RhBe3 in P6_3/mmc, no. 194 by r2SCAN → density 5.78 g/cm³, energy above competing phases 31 meV/atom, cohesive energy 4.67 eV/atom, states at Fermi level 0.27 per eV per atom
marcasite-type RuP2 in Pnnm by r2SCAN → lattice thermal conductivity in its best direction at 300 K by the Boltzmann equation in r2SCAN 41.26 W/(m K), free path beyond which half of the heat is carried at 300 K by the Boltzmann equation in r2SCAN 82.0 nm, mean lattice thermal conductivity with one isotope of each element at 300 K by the Boltzmann equation in r2SCAN 43.63 W/(m K)